Calculated properties

We ran PBEsol on AuCuSnBi (space group P3m1) and found that its bulk resistivity × MFP, c direction is 12.12 10⁻¹⁶ Ω m².

We ran AM05 on Ag9InSnBi (space group P3m1) and found that its density of electronic states g(E) within roughly 0.4 eV on either side of the Fermi level is 0.308 states/eV per atom.

When Ba2CaB2O6 (space group C2/m) (-3% biaxial strain in the (001) plane, other dimensions held) is calculated with PBEsol, the E_strained − E_unstrained is 23.72 meV atom⁻¹ and the average in-plane normal stress (+ tensile, − compressive) is -9.658 GPa.

We ran MS2 on TiTaCr2N4 (space group P2/m) (at 2.5 GPa) (remark: doubtful) and found that its net magnetic moment μ is 0.42 μB per atom.

We ran rev-vdW-DF2 on SnWS2Se2 (space group P3m1) and found that its average volume per atom is 22.0 Å3/atom.

When Rb2NiZn3F10 (space group P-1) is calculated with r2SCAN, the calculated E_g sampled on the k-grid (possibly larger than the full-zone gap, set to 0 when less than 0.1 eV) is 2.78 eV.

When Bi2LuAlO6 (space group P4/mmm) is calculated with PBEsol, the E_f is -1.93 eV/atom.

We ran LDA on cubic hafnium dioxide (space group Fm-3m) and found that its E_f is -3.96 eV/atom. In experiments on HfO2 (phase not stated), the formation enthalpy is -1113 kJ/mol (298 K).

We ran EAM (force field) on Zr2NiCo3 (space group R-3m) and found that its polycrystalline shear modulus in the Voigt-Reuss-Hill approximation is 64.36 GPa, its E_VRH is 170.2 GPa, its c11 is 254.3 GPa, its c12 is 118.4 GPa, its c13 is 108.3 GPa and its c33 is 259.4 GPa.

When rutile-type iridium(IV) oxide is calculated with r2SCAN, the a is 4.487 Å, the lattice constant c is 3.162 Å, the mass per unit volume is 11.70 g/cm3, the average nearest-neighbor distance is 1.959 Å, the minimum first-shell distance around Ir is 1.959 Å and the first-shell Ir bond distance (max.) is 1.994 Å. In experiments on IrO2 (P42/mnm), a = 4.49, c = 3.14 Å (rutile) and the density is 11.66 g/cm³ (tetragonal).

We ran PBEsol on ordered Sn0.5Ge0.5 (space group P63mc) and found that its E_f is 0.04 eV/atom.

When Li2CdMn3O8 (space group R-3m) is calculated with r2SCAN (remark: doubtful: it includes the strain energy of another functional's geometry), the E_f is -2.00 eV/atom.